DFT results

HfB2 (P6/mmm, No. 191), C bound to the Hf vacancy, 3-fold B-coordinated C, matrix B moved away from the lattice positions by r²SCAN -> minimum C-B distance 1.71 Å, C–vacancy distance (vacancy on the nearest ideal B site) 0.01 Å, separation between the carbon atom and the closest vacant hafnium lattice site 2.5 Å